Simulation summary

| formula | symmetry | system | theory | remark | highest zone-center phonon frequency [cm⁻¹] |
|---|---|---|---|---|---|
| HfZrTiN3 | P3m1 | - | PET-OMat-S (machine-learned potential) | without LO-TO splitting | 541 |
| tetragonal C1 Ga2 Ti6 | P4/mmm, no. 123 | uniaxial ε_[001] = +2%, ε_⊥ = 0 | r²SCAN | without LO-TO splitting | 702 |